Simulation summary

1. In3AlAs4 [Cm]: SCAN calculated smallest direct gap 0.648 eV
2. HfZrO4 [P-3m1], +6.75% shear strain between [1-100] and [11-20]: LDA (VWN) calculated VBM–CBM gap 3.92 eV
3. Cd4SSeTe2 [P3m1], (0001) biaxial strain, ε∥ = +1.5%, ε⊥ = 0: Stillinger-Weber (force field) total energy per atom referenced to zero strain 4.735 meV per atom, average in-plane stress (σxx + σyy)/2 (tensile > 0) 1.659 GPa
4. InAlN2 [P3m1]: r²SCAN calculated smallest direct gap 1.258 eV [experiment: Al0.5In0.5N (alloy, wurtzite, P63mc): optical gap 2.56 eV (film, sputtered on sapphire, degenerate n-type 10^20-10^21 cm-3, Burstein-Moss shifted)]
5. K2CaNI [P4/mmm]: PBE V/N 31.5 Å3/atom
6. CrWB2 [Amm2]: PBEsol V/N 9.3 Å3/atom
7. MgCdCo4O8 [F-43m]: r²SCAN calculated smallest direct gap 1.540 eV
8. AuIn4 [Ccce], +2% biaxial strain in the (010) plane, other dimensions held: PBEsol (remark: doubtful) total energy per atom referenced to zero strain 6.013 meV per atom
9. CsYGa4H4 [P2/m]: PBEsol mean distance between the yttrium site and the 6 closest atoms 2.329 Å
10. FePtCdPb [P4mm]: PBEsol magnetic moment per atom 0.67 μB/atom
11. Hg3S2Se [I-4m2]: Stillinger-Weber (force field) C44 26.85 GPa, Poisson's ratio (Voigt–Reuss–Hill average) 0.341, polycrystalline P-wave velocity 3.407 km s⁻¹, isotropic aggregate VS 1.675 km s⁻¹, Debye temperature from elastic constants 188.8 K
12. K2Mn2O3F2 [C2/m]: PBE+U unit cell dimension a 12.00 Å, unit cell dimension b 8.554 Å, cell length c 6.502 Å, angle between the a and c axes of the conventional cell 91.40 °
13. Ta2WTiO8 [Pm]: PBE formation energy from the elements -2.51 eV/atom
14. NbSi [Cmmm]: PBE V/N 15.9 Å3/atom
15. Rb3NbSe4 [I-42m]: revTPSS calculated smallest direct gap 2.208 eV
16. MgZn3S3Te [P3m1]: PBE+D3(BJ) reciprocal of the direction-averaged inverse hole effective mass 0.289 m₀